First-principles data

Si_ad on free-standing ML WSi2N4
functional: HSE06
remark: not checked against measurements
binding energy of the free neutral atom to the sheet (positive if bound): 0.51 eV